When the (100) surface plane of V2Ti3ZrC6 [C2/m] (film 13.7 angstroms in thickness) is calculated with BLYP, the calculated band gap is 0.00 eV.
We ran GAM on Fe substituting for Cu (site 2 of 5) in Y2Cu7Al [P-4m2] (1 in 28) (remark: doubtful) and found that its ΔE_sub is 1.96 eV.
When arsenic on the germanium site (AsGe) in Ru7Sc4Ge6 [Im-3m] (on 1 of 12 sublattice sites) is calculated with DFT (r2SCAN), the ΔE_sub is -0.70 eV.
We ran PET-OMat-S (machine-learned potential) on Cu7Rh3 [C2/m] and found that its ΔH_f is 0.06 eV per atom.